First-principles data

Ti₃Ru₂Ir₃Si₂O₂₀ (space group Cmm2) by r2SCAN+U → volume per atom 10.0 Å^3/atom
CaAl5P3 (space group P21/m) by r2SCAN → volume per atom 20.4 Å^3/atom